{"formula": "MgO", "sg": "Fm-3m", "case": "Ce on Mg's site", "xc": "DD-RSH-CAM", "distance from the Ce atom to its nearest neighbour, O (charge +2) [Å]": 2.17, "displacement of the Ce atom from the lattice site (charge +2) [Å]": 0.00, "distance from the Ce atom to its nearest neighbour, O (charge +1) [Å]": 2.26, "displacement of the Ce atom from the lattice site (charge +1) [Å]": 0.00, "distance from the Ce atom to its nearest neighbour, O (charge 0) [Å]": 2.28, "displacement of the Ce atom from the lattice site (charge 0) [Å]": 0.00}